DFT results

When orthorhombic CsTlCu2Cl4 (#23) is calculated with PET-OMAD-S+D3(BJ) (machine-learned potential) (remark: doubtful: it relaxed to a cell whose proportions differ from the given one's by over 8%), the formation energy is -0.96 eV/atom. When monoclinic Mn3Co2IrSi6 (#12) is calculated with r2SCAN, the formation energy is -0.32 eV/atom. We ran MACE-MPA-0 (machine-learned potential) on orthorhombic Ba2PbSrO4 (#65) and found that its formation energy is -2.27 eV/atom. We ran r²SCAN-L on Ti6InSb2 (P-62m) (remark: doubtful: it includes the strain energy of another functional's geometry) and found that its formation energy is -0.28 eV/atom. When monoclinic CdSnGe2O6 (#15) is calculated with BLYP (remark: doubtful: it includes the strain energy of another functional's geometry), the formation energy is -1.40 eV/atom. We ran PBEsol on orthorhombic RhCu5 (#65) and found that its formation energy is 0.03 eV/atom. We ran SevenNet-0 (machine-learned potential) on tetragonal Cs2CuMnI6 (#139) and found that its formation energy is -0.94 eV/atom. We ran PBEsol on monoclinic Mn2TiS4 (#8) and found that its formation energy is -0.98 eV/atom.